ωB97M-V/C-PCM//B3LYP-D4 gives aqueous-phase scission of the aluminum–nitrogen bond in AlF2(H2O)-NHAl(OH)2(H2O) (a molecular model for AlN) by H3PO4 (3 additional explicit water molecules, 1 M etchant, pathway in which the metal first binds the incoming group) (remark: this method missed its lab check; includes the metal's uptake of water; the metal may hold too few waters; forms with a further bridge, which can be much lower, were left out) a G(reactant complex) − G(separated reactants) at 25 °C of -20.4 kJ mol⁻¹, a G(TS1) − G(separated reactants) for Al–O formation at 25 °C of -16.2 kJ mol⁻¹, a ΔG(separated reactants → intermediate) at 25 °C, with the bond still intact and a new ligand other than water on the metal of -57.8 kJ mol⁻¹ and a free energy of the product complex with respect to the isolated reactants at 25 °C of -119.1 kJ mol⁻¹.
DD-RSH-CAM predicts that a Se substitutional on O (Se_O) in rhombohedral BaTiO3 (remark: a further charge may be stable) has a q_max (stable charge states) of 4 e and a lowest stable charge state q of 0.00 e.